Calculated properties

Within HSE06-D3(BJ)//r²SCAN+rVV10, the reaction GeH2(g) → GeH2* (addition to dangling bonds; the Ge atom bridges the two sites) at two neighbouring atoms of a step's edge (bare Si and bare Si) on Si(001)-(2×1):H surface with SB steps of the nonrebonded type, bare only at the reaction site (slab model with a 4.73 nm² lateral cell) (remark: not checked against measurements; a structure isn't fully relaxed; one of the step's bonds has already formed) is found to have an E$_{ads}$ before reaction (negative = bound) of -2.18 eV.